DFT results

Q: What does SevenNet-0 (machine-learned potential) give for Sr3CaCu2 [P4/mmm]?
A: The G_VRH is 8.88 GPa, the VRH Young's modulus is 23.42 GPa, the elastic constant C11 is 41.69 GPa, the elastic constant C12 is 10.62 GPa, the elastic constant C13 is 13.82 GPa and the elastic constant C33 is 34.12 GPa.

Task: estimate the PET-MAD-S 1.6 (machine-learned potential) result for Mg1 Pd1 Te1 [F4̄3m].
Answer: G_VRH 28.36 GPa, VRH Young's modulus 75.65 GPa, elastic constant C11 101.6 GPa, elastic constant C12 62.88 GPa, elastic constant C44 36.64 GPa and polycrystalline Poisson's ratio ν (Hill average) 0.334

Q: What does MACE-MPA-0 (machine-learned potential) give for C1 O2 Ti6 [P3̄1m]?
A: The G_VRH is 87.94 GPa, the VRH Young's modulus is 231.1 GPa, the elastic constant C11 is 305.4 GPa, the elastic constant C12 is 134.4 GPa, the elastic constant C13 is 155.1 GPa and the elastic constant C33 is 382.4 GPa.

Task: estimate the PET-OMat-S (machine-learned potential) result for Zr2AuCu [P4/mmm] (remark: doubtful: it relaxed to a cell whose proportions differ from the given one's by over 8%).
Answer: G_VRH 18.19 GPa, VRH Young's modulus 51.91 GPa, elastic constant C11 121.8 GPa, elastic constant C12 112.4 GPa, elastic constant C13 121.2 GPa and elastic constant C33 139.2 GPa

Task: estimate the DFT-PBEsol result for Ba1 Nb1 O8 P2 [C2/m].
Answer: G_VRH 32.36 GPa, VRH Young's modulus 82.20 GPa, polycrystalline Poisson's ratio ν (Hill average) 0.270, aggregate compressional wave velocity V_P 5.051 km s⁻¹, transverse sound velocity v_t of the polycrystalline aggregate 2.835 km s⁻¹ and elastic Debye temperature θ_D 385.7 K

Task: estimate the DFT-PBEsol result for Hf1 Si2 Ti3 [P3̄m1].
Answer: G_VRH 81.58 GPa, VRH Young's modulus 206.9 GPa, elastic constant C11 271.4 GPa, elastic constant C12 107.3 GPa, elastic constant C13 89.79 GPa and elastic constant C33 231.1 GPa

Task: estimate the Stillinger-Weber (force field) result for Cd1 Hg1 S1 Se1 [P6₃mc].
Answer: G_VRH 27.86 GPa, VRH Young's modulus 72.26 GPa, elastic constant C11 99.71 GPa, elastic constant C12 42.77 GPa, elastic constant C13 37.00 GPa and elastic constant C33 101.2 GPa

Task: estimate the PET-MAD-S 1.6 (machine-learned potential) result for Au1 In4 Sb5 [I4̄].
Answer: G_VRH 12.91 GPa, VRH Young's modulus 35.53 GPa, elastic constant C11 60.91 GPa, elastic constant C12 39.63 GPa, elastic constant C13 42.67 GPa and elastic constant C33 56.97 GPa